Computed values

According to PBE+D3(BJ), F1 N1 Ta1 (No. 156) has a formation energy of -1.36 eV/atom. According to r²SCAN, Mo1 N3 W2 (No. 139) has a length of lattice vector a of 2.897 Å, a c of 14.69 Å, a density of 13.62 g cm⁻³, a mean nearest-neighbor separation of 2.122 Å, a shortest W nearest-neighbour distance of 2.159 Å and a maximum distance from W to its first-shell neighbors of 2.242 Å. At the PBE level, Dy3 Ni2 Si3 (No. 63) shows a formation energy of -0.82 eV/atom. According to PBE, rock-salt SrS (Fm-3m) has a direction-averaged hole mass mh (harmonic mean) of 0.535 m_e.